Calculated properties

1. Y2Zn6Ge3 [P-62m], (10-10) surface, 19.4 Å film: r2SCAN+rVV10 density of states within about 0.2 eV of the Fermi level 0.277 states/eV per atom
2. TaSn2TiSe3S5 [No. 6]: r2SCAN+D3(BJ) density 5.206 g/cm³, mean distance to the nearest neighbour 2.506 Å, lattice constant a 5.957 Å, lattice constant b 3.572 Å, lattice constant c 12.94 Å, β of the conventional cell 90.28 °
3. HfPtPdCu [I-4m2]: GGA-PBEsol elastic constant C13 167.0 GPa, elastic constant C33 302.8 GPa, elastic constant C44 97.51 GPa, Poisson's ratio (Hill average) 0.329, longitudinal speed of sound in a polycrystal 4.553 km/s, transverse speed of sound in a polycrystal 2.298 km/s
4. TlHSnF6 [No. 1], Nb_Sn defect, 1 of 4 replaced: HSE06 hybrid DFT (remark: doubtful: it includes the strain energy of another functional's geometry) substitution energy -3.23 eV